DFT results

With r2SCAN+rVV10, we obtain for a freestanding (0001)-oriented film of wurtzite ZnO (P63mc, 6 cation layers thick) (2×2 slab, positive and negative faces covered with NH₂⁻ and H⁺, respectively, at 2 per 36 Å² each) (remark: not checked against measurements) a Δd_1,2/d_bulk (cation layers counted from the positive-polarization face) of 1.0 %, a Δd_2,3/d_bulk (cation layers counted from the positive-polarization face) of 0.0 %, a Δd_3,4/d_bulk (cation layers counted from the positive-polarization face) of 0.3 %, a Δd_4,5/d_bulk (cation layers counted from the positive-polarization face) of 0.3 % and a Δd_5,6/d_bulk (cation layers counted from the positive-polarization face) of 0.5 %.
Calculations on substitutional sodium on the indium site in cubic diindium trioxide (ground-state configuration in each charge state) with DFT-r2SCAN (remark: not checked against measurements) yield a relaxation volume ΔV_rel of the -2 charge state, Fermi energy at the valence band edge of 4.9 Å^3, a relaxation volume ΔV_rel of the -2 charge state, Fermi energy at the conduction band edge of -5.9 Å^3, a formation energy shift per percent of tensile biaxial (001) strain, q = -2, at E_F = E_V of -52 meV/%, a minimum ∂E_form/∂ε over orientations, uniaxial tension along [110] with lateral relaxation, charge state -2, Fermi level at E_v of -24 meV/% and a maximum strain derivative of the defect formation energy over orientations, uniaxial tension along [110], charge state -2, Fermi level at the VBM of -11 meV/%.